## Li2HfN2 in P42/nmc
r2SCAN meta-GGA results
energy of formation: -1.2 eV/atom

## BaMgZn in Pnma
GGA-PBE results
energy of formation: -0.1 eV/atom

## TbPtSb in F-43m
GGA-PBE results
energy of formation: -1.2 eV/atom

## Fe2MnAl in Fm-3m
r2SCAN meta-GGA results
energy of formation: 0.0 eV/atom

## TiNbCr4 in F-43m
r2SCAN meta-GGA results
energy of formation: 0.1 eV/atom

## NaMgP in P4/nmm
HSE06 hybrid DFT results
energy of formation: -0.7 eV/atom

## tetragonal perovskite potassium manganese trifluoride in I4/mcm
r2SCAN meta-GGA results
energy of formation: -3.0 eV/atom

## caesium arsenide in Fm-3m
r²SCAN+rVV10 results
energy of formation: -0.5 eV/atom

## BiP6F3 in P-1
r²SCAN+rVV10 results
energy of formation: -1.0 eV/atom

## BaSrGeO4 in Pnma
r2SCAN meta-GGA results
energy of formation: -2.7 eV/atom

## LiAg2F4 in I-4
HSE06 hybrid DFT results
energy of formation: -1.6 eV/atom

## FeCo3 in P63/mmc
r2SCAN meta-GGA results
energy of formation: 0.1 eV/atom

## Sc3MgRu2 in P4/mmm
r2SCAN meta-GGA results
energy of formation: -0.5 eV/atom

## K2ReI2Cl4 in I4/mmm
r²SCAN+rVV10 results
energy of formation: -1.3 eV/atom

## strontium orthoarsenate in R-3m
GGA-PBE results
energy of formation: -1.9 eV/atom

## KCoFeF7 in Imma
r²SCAN+U results
energy of formation: -2.5 eV/atom